Calculated properties

[RPBE//rev-vdW-DF2] CH2C(C)C(C)CH2 adsorbate on Ru(0001) (remark: the same calculation in rev-vdW-DF2 missed its lab check): ΔE_form (ref. CH4(g) and H2(g)) = 7.51 eV
[DFT-HSE06] nitrogen substituting for oxygen in amorphous InGaZnO4 with a low density of 4.75 g/cm³, O site with d(O–Ga) = 1.88 Å, d(O–Zn) = 2.01 Å and d(O–In) = 2.26, 2.45 Å in the defect-free cell, ε_F at CBM, μ = ½E(N2) and ½E(O2) (remark: a learned potential made the glass; not checked against measurements, and a related check on crystals missed; a single hole may be bound too weakly; one site in one model): energy of formation for charge state 0 = 4.42 eV
[rev-vdW-DF2] Mo(OH)Cl4 adsorbate on Mo(111) (remark: this method missed its lab check; some starts fell apart, so it may be short-lived): formation energy (reference phases: Mo(s), HCl(g), H2O(g), H2(g)) = -7.55 eV
[r2SCAN+rVV10//rev-vdW-DF2] cyclo[CH2CH2CH2CH2CH] adsorbed on Rh(111) (remark: the same calculation in rev-vdW-DF2 missed its lab check; some starts fell apart, so it may be short-lived; the slab's lower magnetic state isn't used): ΔE_form (ref. CH4(g) and H2(g)) = 3.61 eV
[RPBE//rev-vdW-DF2] CH2CHCHCCHCH adsorbate on Cu(111) (remark: the same calculation in rev-vdW-DF2 missed its lab check): ΔE_form (ref. CH4(g) and H2(g)) = 9.78 eV
[r2SCAN+rVV10//rev-vdW-DF2] CoCp(CO) adsorbed on Co/Si-terminated CoSi2(110) (remark: the same calculation in rev-vdW-DF2 missed its lab check): formation energy (reference phases: Co(s), CH4(g), H2O(g), H2(g)) = 6.54 eV
[r2SCAN+rVV10//rev-vdW-DF2] adsorbed Mo(C6H6) on tetragonal MoSi2(112) (Si termination, Si precoverage 9.7 nm⁻²), simulation cell of 1.24 nm² in the surface plane (remark: the same calculation in rev-vdW-DF2 missed its lab check on clean surfaces; the surface itself rearranges; the layer rearranges into a lower form than its reference; the layer has a lower arrangement that the search missed): E_form (ref. Mo(s), CH4(g), H2(g)) = 5.30 eV, ΔE_ads relative to the clean surface (positive = weaker adsorption) = 0.18 eV
[optB88-vdW//rev-vdW-DF2] SiCl2N(C(CH3)(NCH3))(CH3) adsorbed on Ni/Si-terminated NiSi(010) (axes b < a < c) (remark: the same calculation in rev-vdW-DF2 missed its lab check): formation energy with respect to gaseous CH4, NH3, SiH4, HCl and H2 = -0.21 eV